Calculated properties

* wurtzite GaN (P63mc), Si on Ga's site next to a vacancy of Ga, net spin 2 μB at charge 0 and 1 μB at charge -1: r²SCAN (remark: the spin is unsure; such barriers missed their lab check, and real ones can be far lower) activation barrier for capture of an electron at charge 0, Marcus model 0.70 eV, ΔE_b for hole capture, q = -1 (classical, from potential energy curves along the configuration coordinate) 0.36 eV, hole capture barrier from Marcus theory (initial charge state -1) 0.31 eV
* diamond cubic Si, Se_{Si}–Au_{Si}, overall spin moment 2 μB when the defect charge is +1, 1 μB when it is 0: HISS (remark: the spin is unsure; such barriers missed their lab check, and real ones can be far lower) activation barrier for capture of an electron at charge +1, Marcus model 0.44 eV, hole capture barrier from Marcus theory (initial charge state 0) 0.36 eV
* wurtzite AlN (P6_3mc), Vac_{N}–Zn_{Al}, overall spin moment 0 μB when the defect charge is +2, 1 μB when it is +1: HSE (remark: such barriers missed their lab check, and real ones can be far lower) activation barrier for capture of an electron at charge +2, Marcus model 1.94 eV, ΔE_b for hole capture, q = +1 (classical, from potential energy curves along the configuration coordinate) 0.02 eV, hole capture barrier from Marcus theory (initial charge state +1) 0.01 eV
* β-Si3N4, Vac_{N}–P_{Si}, N site, CN = 3 (Si), d_avg = 1.74 Å, M = 0 μB (q = -2), 1 μB (q = -3): HSE (remark: it has rearranged away from the named sites; other motions may carry the capture; such barriers missed their lab check, and real ones can be far lower) hole capture barrier from Marcus theory (initial charge state -3) 1.21 eV
* monoclinic ZrO2 (P2_1/c), point defect N_{O}, O site, CN = 3 (Zr), d_avg = 2.09 Å, M = 0 μB (q = +1), 1 μB (q = 0): HISS (remark: one charge is never the lowest (negative U); a lower electronic state was found; one vibration describes it poorly; the carrier changes its orbital on the way; the host also self-traps holes; from an extrapolated curve; such barriers missed their lab check, and real ones can be far lower) hole capture barrier from Marcus theory (initial charge state 0) 0.10 eV
* monoclinic HfO2, O_{i}–H_{i}, μ_tot(q = -2) = 1 μB, μ_tot(q = -3) = 0 μB, q = -3 in a metastable atomic configuration: HISS (remark: one charge is never the lowest (negative U); the pair isn't bound at some charges; one vibration describes it poorly; the host also self-traps holes; from an extrapolated curve; such barriers missed their lab check, and real ones can be far lower) hole capture barrier from Marcus theory (initial charge state -3) 0.08 eV
* rutile SnO2 (P42/mnm), C on O's site, net spin 1 μB at charge +5 and 0 μB at charge +4, in a metastable form at charge +4: DD-r2SCAN (remark: it has rearranged away from the named sites; one charge is never the lowest (negative U); the same atoms are lower as another defect; an unsure charge correction; such barriers missed their lab check, and real ones can be far lower) activation barrier for capture of an electron at charge +5, Marcus model 0.33 eV, ΔE_b for hole capture, q = +4 (classical, from potential energy curves along the configuration coordinate) 0.15 eV, hole capture barrier from Marcus theory (initial charge state +4) 0.27 eV
* alpha-quartz SiO2 (P3_221), S_{O}–F_{O}, μ_tot(q = 0) = 1 μB, μ_tot(q = -1) = 0 μB, q = 0 in a metastable atomic configuration: HISS (remark: it has rearranged away from the named sites; one charge is never the lowest (negative U); other motions may carry the capture; the carrier moves to other atoms on the way, and a lower barrier may exist; one vibration describes it poorly; such barriers missed their lab check, and real ones can be far lower) hole capture barrier from Marcus theory (initial charge state -1) 0.50 eV
* zinc blende GaAs (F-43m), Vac_{As}–N_{As}, μ_tot(q = 0) = 1 μB, μ_tot(q = -1) = 0 μB, q = 0 in a metastable atomic configuration: HSE (remark: one charge is never the lowest (negative U); one vibration describes it poorly; from an extrapolated curve; such barriers missed their lab check, and real ones can be far lower) activation barrier for capture of an electron at charge 0, Marcus model 0.00 eV, ΔE_b for hole capture, q = -1 (classical, from potential energy curves along the configuration coordinate) 0.04 eV, hole capture barrier from Marcus theory (initial charge state -1) 0.01 eV
* hexagonal La2O3, point defect C_{La}, overall spin moment 2 μB when the defect charge is +3, 1 μB when it is +2: HSE (remark: the same atoms are lower as another defect; the host also self-traps holes; from an extrapolated curve; such barriers missed their lab check, and real ones can be far lower) hole capture barrier from Marcus theory (initial charge state +2) 0.09 eV
* β-Ga2O3, point defect Se_{O}, O site, CN = 3 (Ga), d_avg = 1.91 Å, M = 0 μB (q = +2), 1 μB (q = +1): r²SCAN (remark: a lower electronic state was found; one charge is never the lowest (negative U); one vibration describes it poorly; the host also self-traps holes; from an extrapolated curve; such barriers missed their lab check, and real ones can be far lower) hole capture barrier from Marcus theory (initial charge state +1) 0.13 eV
* α-Al2O3 (R-3c), point defect Mo_{Al}, overall spin moment 3 μB when the defect charge is 0, 2 μB when it is -1: r²SCAN (remark: the carrier changes its orbital on the way; such barriers missed their lab check, and real ones can be far lower) activation barrier for capture of an electron at charge 0, Marcus model 0.00 eV
* wurtzite BeO (P63mc), interstitial H, net spin 0 μB at charge +1 and 1 μB at charge 0, in a metastable form at charge +1: HISS (remark: one charge is never the lowest (negative U); other motions may carry the capture; one vibration describes it poorly; the carrier changes its orbital on the way; such barriers missed their lab check, and real ones can be far lower) hole capture barrier from Marcus theory (initial charge state 0) 0.28 eV
* diamond-cubic Ge, N_{Ge}–In_{Ge}, overall spin moment 0 μB when the defect charge is 0, 1 μB when it is -1: HSE (remark: depends on the cell's size; such barriers missed their lab check, and real ones can be far lower) activation barrier for capture of an electron at charge 0, Marcus model 0.07 eV
* 4H-SiC (P63mc), Ti on Si's site next to interstitial H, on the quasi-cubic site of Si, net spin 0 μB at charge +1 and 1 μB at charge 0: HSE (remark: one charge is never the lowest (negative U); other motions may carry the capture; such barriers missed their lab check, and real ones can be far lower) hole capture barrier from Marcus theory (initial charge state 0) 0.82 eV
* zinc blende GaP, point defect Nb_{Ga}, overall spin moment 1 μB when the defect charge is +1, 2 μB when it is 0: HISS (remark: such barriers missed their lab check, and real ones can be far lower) hole capture barrier from Marcus theory (initial charge state 0) 0.32 eV